| formula | system | functional | remark | (+/2+) thermodynamic transition level below the conduction band edge [eV] | (0/+) thermodynamic transition level below the conduction band edge [eV] |
|---|---|---|---|---|---|
| 3C-SiC | Mn at an interstitial site | HSE06 | further charges may be stable | 0.78 | 0.04 |